Calculated properties

1. RuCl2(CO)3* → RuCl(CO)3* + Cl* on H-precovered, Al-terminated RuAl(100) (13.0 H/nm²), slab cell with a surface area of 1.07 nm²: rev-vdW-DF2 (remark: this method missed its lab check on clean surfaces' barriers; the layer rearranges into a higher form than its reference, and a lower one may exist; any barrier to entering the layer is left out) Ea,app (from the gas-phase reactant) -4.53 eV
2. reaction Rh(acac)(cod)* → Rh(cod)* + acac* on Rh(111) precovered with 5.1 O per nm², 1.57 nm² cell, acac: acetylacetonate, cod: 1,5-cyclooctadiene: RPBE//rev-vdW-DF2 (remark: DFT didn't follow the whole path) Ea,app (from the gas-phase reactant) 1.69 eV
3. the reaction SiH2I2* → SiH2I* + I* on Si-terminated Mo3Si(110) precovered with 3.7 N(CH3)2 per nm², 1.35 nm² cell: rev-vdW-DF2 (remark: this method missed its lab check on clean surfaces' barriers; the layer rearranges into a higher form than its reference, and a lower one may exist; the search may have missed a lower arrangement of the layer; any barrier to entering the layer is left out) Ea,app (from the gas-phase reactant) -1.20 eV
4. *RuOF4 → *RuF4 + *O on Ru(0001) predosed with zinc to 15.7 atoms nm⁻², slab cell with a surface area of 1.02 nm²: r²SCAN+rVV10//rev-vdW-DF2 (remark: the same calculation in rev-vdW-DF2 missed its lab check on clean surfaces' barriers; the barrier may be far too high, as the path may not begin at the reactant's lowest pose) Ea,app (from the gas-phase reactant) -3.41 eV
5. reaction Ni(tmeda)Cl2* → NiCl2* + tmeda* on Ni/Si-terminated NiSi(111) precovered with 2.6 N(CH3)2 per nm², 1.54 nm² cell, tmeda: tetramethylethylenediamine: rev-vdW-DF2 (remark: this method missed its lab check on clean surfaces' barriers; the path may rise further; any barrier to entering the layer is left out; only an estimate, as no saddle converged) Ea,app (from the gas-phase reactant) -0.73 eV
6. reaction Al(CH3)2Cl* → Al(CH3)Cl* + CH3* on Al/Ni-terminated NiAl(110) precovered with 2.4 dmap per nm², 1.64 nm² cell, dmap: 1-dimethylamino-2-propoxide: RPBE//rev-vdW-DF2 (remark: the layer has a lower arrangement that the search missed; the barrier may be too high, as the path starts above the reactants' lowest state; the layer rearranges into a higher form than its reference, and a lower one may exist; any barrier to entering the layer is left out) Ea,app (from the gas-phase reactant) 0.67 eV
7. H2O2* → OOH* + H* on Mo(110) precovered with 2.9 (CH3)3CN/nm², slab cell with a surface area of 1.75 nm²: rev-vdW-DF2 (remark: this method missed its lab check on clean surfaces' barriers; only an estimate, as no saddle converged; a reactant or product has no intact minimum) Ea,app (from the gas-phase reactant) -1.02 eV
8. surface reaction SiH2I2* → SiH2I* + I* on silicon-terminated tetragonal MoSi2(112) precovered with 4.0 PF3/nm², slab cell with a surface area of 1.24 nm²: RPBE//rev-vdW-DF2 (remark: the layer has a lower arrangement that the search missed; the surface itself rearranges; counts from the reactant's rearranged layer; the top may be too high, as its layer is in a higher form than the reactant's; the search may have missed a lower arrangement of the layer; any barrier to entering the layer is left out; only an estimate, as no saddle converged) Ea,app (from the gas-phase reactant) 1.15 eV
9. H transfer to the surface (SiH2Cl2* → SiHCl2* + H*) on the Si-terminated (112) slab of tetragonal WSi2 with a preadsorbed W layer of 18.5 atoms nm⁻², slab cell with a surface area of 1.24 nm²: RPBE//rev-vdW-DF2 (remark: the layer is metastable; only an estimate, as no saddle converged; a reactant or product has no intact minimum; further bonds break past the saddle) Ea,app (from the gas-phase reactant) -2.73 eV
10. the reaction TiCpCl3* → TiCl3* + (Cp)* on Si-terminated C54-TiSi2(111) precovered with 3.7 N(CH3)2 per nm², 1.36 nm² cell: RPBE//rev-vdW-DF2 (remark: the surface itself rearranges; the layer rearranges into a higher form than its reference, and a lower one may exist; a lower path may have been missed; only an estimate, as no saddle converged) Ea,app (from the gas-phase reactant) 4.29 eV
11. SiH4* dissociating to SiH3* + H* on Co/Si-terminated CoSi(100) at 2.6 acac/nm², 1.56 nm² cell, acac: acetylacetonate: rev-vdW-DF2 (remark: this method missed its lab check on clean surfaces' barriers; the barrier may be too high, as the path starts above the reactants' lowest state; any barrier to entering the layer is left out) Ea,app (from the gas-phase reactant) -0.32 eV
12. reaction Cu(P(CH3)3)(acac)* → Cu(acac)* + P(CH3)3* on Al-terminated θ-CuAl2(001) precovered with 15.9 Al per nm², 1.83 nm² cell, acac: acetylacetonate: optB88-vdW//rev-vdW-DF2 (remark: the same calculation in rev-vdW-DF2 missed its lab check on clean surfaces' barriers) Ea,app (from the gas-phase reactant) -2.59 eV